Simulation summary

beta-Sn3N4(0001) surface, 3.5 Å film by PBE -> electron affinity 4.9 eV